{"compound": "WMo2Pt2", "space_group": "I4mm", "method": "r2SCAN", "D(E) averaged from about 0.2 eV below to about 0.2 eV above EF [states/eV per atom]": 0.530}
{"compound": "TiPt2Al5", "space_group": "I4/mmm", "method": "PBEsol", "D(E) averaged from about 0.2 eV below to about 0.2 eV above EF [states/eV per atom]": 0.307}
{"compound": "Hf3Au5", "space_group": "P4/mmm", "method": "PBEsol", "D(E) averaged from about 0.2 eV below to about 0.2 eV above EF [states/eV per atom]": 0.535}
{"compound": "Cu2AuIn", "space_group": "P4/mmm", "method": "SCAN+rVV10", "D(E) averaged from about 0.2 eV below to about 0.2 eV above EF [states/eV per atom]": 0.272, "average vF [10⁵ m/s]": 11.72}
{"compound": "HfSnMgN", "space_group": "Cmcm", "system": "in the HfSnZnN lattice", "method": "MS-B86bl", "D(E) averaged from about 0.2 eV below to about 0.2 eV above EF [states/eV per atom]": 0.333}
{"compound": "palladium diselenide", "space_group": "Pnnm", "method": "rMS-RPBEl", "D(E) averaged from about 0.2 eV below to about 0.2 eV above EF [states/eV per atom]": 0.474}
{"compound": "VNi", "space_group": "Pm-3m", "method": "HSE06", "D(E) averaged from about 0.2 eV below to about 0.2 eV above EF [states/eV per atom]": 0.395, "spin polarisation in the vicinity of the Fermi level [%]": 95.88, "maximum local spin moment [Bohr magnetons]": 1.808}
{"compound": "Ti4TaGe5", "space_group": "P4/mmm", "method": "SCAN", "D(E) averaged from about 0.2 eV below to about 0.2 eV above EF [states/eV per atom]": 0.572}
{"compound": "MoPd", "space_group": "Pmma", "system": "(100) in-plane biaxial strain of +4.5%, no out-of-plane cell relaxation", "method": "r2SCAN", "D(E) averaged from about 0.2 eV below to about 0.2 eV above EF [states/eV per atom]": 0.832, "average vF [10⁵ m/s]": 3.561, "strain-induced change in total energy [meV/atom]": 90.87, "average in-plane normal stress (+ tensile, − compressive) [GPa]": 18.85}
{"compound": "VMoSi3C5", "space_group": "P3m1", "system": "on the lattice of TaMoSi3C5", "method": "r2SCAN", "D(E) averaged from about 0.2 eV below to about 0.2 eV above EF [states/eV per atom]": 0.296}
{"compound": "W2Ru7Co", "space_group": "P3m1", "method": "PBEsol", "D(E) averaged from about 0.2 eV below to about 0.2 eV above EF [states/eV per atom]": 0.893, "spin polarisation in the vicinity of the Fermi level [%]": -2.53, "maximum local spin moment [Bohr magnetons]": 0.488}
{"compound": "HfNi2Ru4Zn", "space_group": "Amm2", "system": "-0.75% biaxial strain in the (001) plane", "method": "HSEsol", "D(E) averaged from about 0.2 eV below to about 0.2 eV above EF [states/eV per atom]": 0.622, "strain-induced change in total energy [meV/atom]": 1.482, "average in-plane normal stress (+ tensile, − compressive) [GPa]": -2.521}
{"compound": "Ru2Hf2C3", "space_group": "C2/m", "system": "uniaxial [001] strain of +1.5%", "method": "r2SCAN", "D(E) averaged from about 0.2 eV below to about 0.2 eV above EF [states/eV per atom]": 0.505, "strain-induced change in total energy [meV/atom]": 2.524, "uniaxial stress (+ tensile, − compressive) [GPa]": 4.265}
{"compound": "Ca3Y", "space_group": "Cmmm", "system": "at 2 GPa", "method": "r2SCAN", "D(E) averaged from about 0.2 eV below to about 0.2 eV above EF [states/eV per atom]": 1.583, "average vF [10⁵ m/s]": 1.850}
{"compound": "La2Pt2Ag", "space_group": "Cmmm", "method": "PBEsol", "D(E) averaged from about 0.2 eV below to about 0.2 eV above EF [states/eV per atom]": 0.660}
{"compound": "Y2Ni2Si", "space_group": "Immm", "method": "PBEsol", "D(E) averaged from about 0.2 eV below to about 0.2 eV above EF [states/eV per atom]": 0.733}
{"compound": "TaPt2Se3Te3", "space_group": "Cm", "system": "at 4 GPa", "method": "HSE06+D3(BJ)", "D(E) averaged from about 0.2 eV below to about 0.2 eV above EF [states/eV per atom]": 0.395}
{"compound": "Pt2Pd5", "space_group": "C2/m", "system": "under biaxial strain of -2% in the (001) plane", "method": "r2SCAN", "D(E) averaged from about 0.2 eV below to about 0.2 eV above EF [states/eV per atom]": 1.748, "strain-induced change in total energy [meV/atom]": 7.110, "average in-plane normal stress (+ tensile, − compressive) [GPa]": -3.956}
{"compound": "La2Pd3Au4", "space_group": "Fmmm", "system": "under biaxial strain of -1% in the (100) plane", "method": "SOGGA", "D(E) averaged from about 0.2 eV below to about 0.2 eV above EF [states/eV per atom]": 0.408}
{"compound": "Zr3Rh2Ga4", "space_group": "P-6", "system": "at 8 GPa", "method": "PBEsol", "D(E) averaged from about 0.2 eV below to about 0.2 eV above EF [states/eV per atom]": 0.320}
{"compound": "IrPtSi2", "space_group": "Pmc2_1", "method": "TM", "D(E) averaged from about 0.2 eV below to about 0.2 eV above EF [states/eV per atom]": 0.151}
{"compound": "MgYRh2Ge2", "space_group": "P-3m1", "method": "r2SCAN", "D(E) averaged from about 0.2 eV below to about 0.2 eV above EF [states/eV per atom]": 0.409, "G_VRH [GPa]": 58.03, "Hill Young's modulus EH [GPa]": 149.2, "elastic stiffness c11 [GPa]": 229.1, "elastic stiffness c12 [GPa]": 94.09, "elastic stiffness c13 [GPa]": 62.75}
{"compound": "Ag9Cu", "space_group": "C2/m", "system": "at 16 GPa", "method": "PBEsol", "D(E) averaged from about 0.2 eV below to about 0.2 eV above EF [states/eV per atom]": 0.237}
{"compound": "carbon disulfide", "space_group": "P6_3/mmc", "system": "at 1.5 GPa", "method": "HSE06+D3(BJ)", "D(E) averaged from about 0.2 eV below to about 0.2 eV above EF [states/eV per atom]": 0.386, "ΔH relative to Pnma [meV/atom]": 1430}